With DFT (LDA), we obtain for Sr2Ge in Fm-3m a calculated E_g (direct) of 0.208 eV. With DFT-r2SCAN, we obtain for HfTi3Zn4 in I4/mmm (remark: doubtful: the cell and its end members may not have kept one structure) an energy of mixing ΔE_mix (reference states: TiZn and HfZn, both in space group P4/mmm) of 57.90 meV/atom. With DFT-PBEsol, we obtain for Cu2GaAlSe3S in P1 a hole conductivity effective mass (directional harmonic mean) of 0.278 m_e, a G_H of 31.79 GPa, a polycrystalline Young's modulus (Hill) of 83.70 GPa, a max. Γ phonon freq. (computed cell) of 404.7 cm-1, an energy of mixing ΔE_mix (reference states: Cu2GaAlSe4 and Cu2GaAlS4, both in space group I-4) of 3.489 meV/atom and a VRH Poisson's ratio of 0.316. With DFT-PBEsol, we obtain for Na2BaP2 in I4/mmm an elastic stiffness c44 of 27.37 GPa, a VRH Poisson's ratio of 0.211, a polycrystalline P-wave velocity of 4.715 km/s, a speed of sound (shear waves, polycrystal) of 2.852 km/s and a Debye temperature from elastic wave velocities of 324.3 K.